Computed values

Within DFT (r2SCAN), Sr2Ru4Si3Ge [Amm2] (at a pressure of 10 GPa) (remark: without LO-TO splitting) is found to have a highest phonon wavenumber at q = 0 (without LO–TO splitting) of 434 cm-1. Ag2HgSnSe2S2 [C2] was studied in DFT (PBEsol), where its maximum zone-centre phonon frequency ω_max of the modelled cell equals 315.8 cm-1 and its E_mix (ref. Ag2HgSnS4 and Ag2HgSnSe4, both I-42m) equals 0.260 meV atom⁻¹. Ca3SnS4 [P4/mmm] was studied in DFT (r2SCAN), where its directionally averaged hole effective mass (harmonic mean) equals 0.102 m₀. Within B3LYP, In2Al2GaP4As [Imm2] is found to have a theoretical band-gap energy of 2.4 eV. Within rVV10, MgAsSe3 [R-3] is found to have a cell volume per atom of 26 A^3/atom. Within PBEsol+DMFT, NiRu [Pm-3m] (same cell size and shape as NiMn) is found to have a theoretical band-gap energy of 0.0 eV. GeSc2Te4 [R-3m] (ε_biax = +1.5% in the (0001) plane) was studied in DFT (LDA), where its lowest ω_opt(Γ) (< 0 if imaginary) equals 46.19 cm-1. VAl [Cmcm] was studied in DFT (LDA), where its electronic density of states near the Fermi level (within about 0.2 eV) equals 0.669 states/eV per atom and its mean Fermi speed equals 2.867 10⁵ m/s. In4GaAs3Sb2 [R3m] (at a pressure of 6 GPa) was studied in DFT (r2SCAN) (remark: without LO-TO splitting), where its highest phonon wavenumber at q = 0 (without LO–TO splitting) equals 246 cm-1. Within optB88-vdW, FeIr3 [P2/m] is found to have an electronic density of states near the Fermi level (within about 0.4 eV) of 1.077 states/eV per atom and a largest local magnetic moment (spin contribution) of 2.567 Bohr magnetons. Within RS-DDH, Sn2TiS5Se [Cm] is found to have a theoretical band-gap energy of 0.8 eV. Within PET-OMat-S (machine-learned potential), InAl3NSb3 [R3m] (remark: without LO-TO splitting) is found to have a highest phonon wavenumber at q = 0 (without LO–TO splitting) of 536 cm-1.